When monoclinic C₁₀H₁₀Cl₂N₂ (C2/c, monoclinic) is calculated with r2SCAN+rVV10, the distance between the nearest hydrogen and nitrogen atoms is 1.03 angstrom, the distance between the nearest carbon and hydrogen atoms is 1.08 angstrom, the distance between nearest carbon atoms is 1.38 angstrom and the distance between the nearest hydrogen and chlorine atoms is 2.41 angstrom.